First-principles data

- Mg3S2Se in P31m, trigonal: DFT-PBEsol volume per atom 23.7 Å³ per atom
- ordered Sc0.5In0.5N, (010) slab, about 8 Å thick ({110} on the underlying cubic axes), with Ga for the outermost Sc: DFT-PBEsol work function Φ 4.89 eV
- cadmium tin diarsenide in R-3m, rhombohedral, point defect Al(Cd), 1 in 7: DFT-r2SCAN (remark: doubtful: it includes the strain energy of another functional's geometry) substitution energy E_sub -0.43 eV
- BiSbTe3 in R3m, rhombohedral, freestanding sheet, 2 layers: PBE+D3(BJ) energy of cleavage 0.47 J m⁻²